Computed values

According to r²SCAN+rVV10, K3Bi2SbSe6 [C2/m] has a crystallographic density Dx of 5.28 g/cm^3, a ΔE vs. competing phases of 9 meV per atom and a cohesive energy (E_coh) of 3.11 eV per atom.
At the r2SCAN level, Mo2Zn3Ge [P4132] shows a magnetic moment per atom of 0.00 Bohr magnetons per atom.
According to HSE06, Li₂Sr₄(O₂)₅ [P2₁/c, monoclinic] has a calculated minimum direct energy gap of 5.23 eV and a calculated Eg (with SOC) of 5.19 eV.
At the HSE06 level, Na₁₈MnV₅Cl₃₆ [P2, monoclinic] shows a calculated band gap of 1.59 eV.